* isolated Pt adatom on Mg(0001): DFT (PBEsol) (remark: the same calculation in r2SCAN+rVV10 missed its lab check on metal adatoms; the adatom is metastable, as it's lower once it enters or rearranges the surface) Eb of the adatom relative to the free atom (negative = bound) -6.133 eV
* Co on Ru(0001)-supported pseudomorphic bilayer Pd (one adatom): DFT (PBEsol) (remark: the same calculation in r2SCAN+rVV10 missed its lab check on metal adatoms; the added element's arrangement is assumed) Eb of the adatom relative to the free atom (negative = bound) -3.883 eV
* isolated N atom on a single MoTe₂ layer: DFT (PBEsol) (remark: not checked against measurements; the adatom is metastable, as it's lower once it enters or rearranges the surface) Eb of the adatom relative to the free atom (negative = bound) -3.570 eV
* isolated Al adatom on Nb(110): RPBE (remark: the same calculation in r2SCAN+rVV10 missed its lab check on metal adatoms) Eb of the adatom relative to the free atom (negative = bound) -3.073 eV
* a single Mo adatom on Al(111) with Ti in a quarter of its top layer: DFT (PBEsol) (remark: the same calculation in r2SCAN+rVV10 missed its lab check on metal adatoms; the added element's arrangement is assumed) Eb of the adatom relative to the free atom (negative = bound) -3.846 eV
* Ru₁ on 1.5% biaxially strained (tensile) monolayer WS₂: r2SCAN+rVV10 (remark: this method missed its lab check on metal adatoms) Eb of the adatom relative to the free atom (negative = bound) -2.602 eV
* a single Fe adatom on W(100): DFT (PBEsol) (remark: the same calculation in r2SCAN+rVV10 missed its lab check on metal adatoms) Eb of the adatom relative to the free atom (negative = bound) -5.651 eV
* Sb/RuAl(110) (single adatom, bare surface): r2SCAN+rVV10 (remark: not checked against measurements; the program warned about an electronic state; the slab's magnetism may be an artefact) Eb of the adatom relative to the free atom (negative = bound) -4.348 eV
* a single Rh adatom on monolayer 1T-ZrS2: rev-vdW-DF2 (remark: the same calculation in r2SCAN+rVV10 missed its lab check on metal adatoms) Eb of the adatom relative to the free atom (negative = bound) -4.978 eV
* isolated Ti adatom on Ni(100): r2SCAN+rVV10 (remark: this method missed its lab check on metal adatoms) Eb of the adatom relative to the free atom (negative = bound) -5.344 eV
* a single Pd adatom on monolayer 1T-PtS2: rev-vdW-DF2 (remark: the same calculation in r2SCAN+rVV10 missed its lab check on metal adatoms) Eb of the adatom relative to the free atom (negative = bound) -2.448 eV
* single nickel adatom on silver (111) subjected to 1.5% in-plane biaxial compression: DFT (PBEsol) (remark: the same calculation in r2SCAN+rVV10 missed its lab check on metal adatoms) Eb of the adatom relative to the free atom (negative = bound) -3.063 eV
* Y/TiN(100) (single adatom, bare surface): RPBE (remark: the same calculation in r2SCAN+rVV10 missed its lab check on metal adatoms; the program warned about an electronic state) Eb of the adatom relative to the free atom (negative = bound) -2.132 eV
* single W adatom on Ta(110) with Ru in a quarter of its top layer: RPBE (remark: the same calculation in r2SCAN+rVV10 missed its lab check on metal adatoms; the added element's arrangement is assumed) Eb of the adatom relative to the free atom (negative = bound) -6.043 eV
* isolated Pt adatom on Au(100): r2SCAN+rVV10 (remark: this method missed its lab check on metal adatoms) Eb of the adatom relative to the free atom (negative = bound) -4.899 eV
* a single F adatom on bare wurtzite ZnO(10-10): r2SCAN+rVV10 (remark: not checked against measurements; may depend on the cell and k-mesh) Eb of the adatom relative to the free atom (negative = bound) -2.857 eV
* isolated Cl adatom on Cu(110): RPBE (remark: not checked against measurements) Eb of the adatom relative to the free atom (negative = bound) -3.200 eV
* individual Co adatom on Pt(111) in the presence of 0.25 ML of coadsorbed N: r2SCAN+rVV10 (remark: this method missed its lab check on metal adatoms; the program warned about an electronic state; the added element's arrangement is assumed) Eb of the adatom relative to the free atom (negative = bound) -3.919 eV
* a single Ti adatom on Mo(110) under 3% of biaxial tension: RPBE (remark: the same calculation in r2SCAN+rVV10 missed its lab check on metal adatoms) Eb of the adatom relative to the free atom (negative = bound) -4.678 eV
* lone Pt adatom on the H-terminated 4H-SiC(0001) surface, one H per top-layer Si: HSE06+D3(BJ)//r2SCAN+rVV10 (remark: the same calculation in r2SCAN+rVV10 missed its lab check on metal adatoms; it has partly or wholly broken a bond of the surface) Eb of the adatom relative to the free atom (negative = bound) -4.083 eV
* lone Sn adatom on the H-terminated diamond(111) surface, one H per top-layer C atom: rev-vdW-DF2 (remark: the same calculation in r2SCAN+rVV10 missed its lab check on metal adatoms) Eb of the adatom relative to the free atom (negative = bound) -0.442 eV
* one Ag adatom on strained Rh(111) (εxx = εyy = +1.5%): RPBE (remark: the same calculation in r2SCAN+rVV10 missed its lab check on metal adatoms) Eb of the adatom relative to the free atom (negative = bound) -1.979 eV
* isolated Ta adatom on Re(0001): DFT (PBEsol) (remark: the same calculation in r2SCAN+rVV10 missed its lab check on metal adatoms) Eb of the adatom relative to the free atom (negative = bound) -7.852 eV
* a single Mo adatom on monolayer WSe2 under 1.5% of biaxial tension: r2SCAN+rVV10 (remark: this method missed its lab check on metal adatoms) Eb of the adatom relative to the free atom (negative = bound) -0.749 eV